Simulation summary

Sc3PtC4 in Immm, no. 71 was studied in r2SCAN, where its Drude plasma frequency equals 2.80 eV, its rms electron group velocity at EF equals 4.55 ×10⁵ m/s, its bulk resistivity × electron mean free path equals 30.0 ×10⁻¹⁶ Ω m², its smallest principal plasma frequency equals 1.47 eV, its ωp,max equals 3.68 eV and its resistivity scaling figure of merit ρλ for the best axis equals 18.5 ×10⁻¹⁶ Ω m².
Within r2SCAN, RaAlSi5O2N7 in P1 is found to have a CBM effective mass of 0.42 m_e.